GdVO4 [I41/amd] by HSE06 => computed energy gap 4.46 eV
W3Mo2Ni [Amm2], (010) surface, 6.4 Å film by r2SCAN => computed energy gap 0.00 eV
Sc5Pd4Au [P4/mmm], (101) face, 12.8 Å film by HSE12 => computed energy gap 0.00 eV
Hf3S4Te2 [C2/m] by SG4 => computed energy gap 0.00 eV
Co8AlB3 [P422] by r2SCAN => computed energy gap 0.00 eV
CdZn4S2Se3 [R3m], (11-20) face, 4.0 Å film by HSE06 => computed energy gap 3.40 eV
SnGeSSe [Pmmn], (100) face, 9.9 Å film by HSE06 => computed energy gap 0.00 eV
Cu6SbAsSe8 [Amm2] by r2SCAN => computed energy gap 0.00 eV
LiNbIrAl [F-43m], (110) surface, 8.6 Å film by HISS => computed energy gap 0.00 eV
Cu2HgSiSeTe3 [Cm], (010) face, 12.8 Å film by HSEsol (remark: doubtful: the cells may differ in a second way, such as a distortion that only some of them made, so their differences needn't come from the stated change) => computed energy gap 1.09 eV
CaY3Bi4 [P2/c], (110) face, 11.2 Å film by HSE06 => computed energy gap 0.00 eV
TaCo2Al [Fm-3m] by PBEsol+SOC => computed energy gap 0.00 eV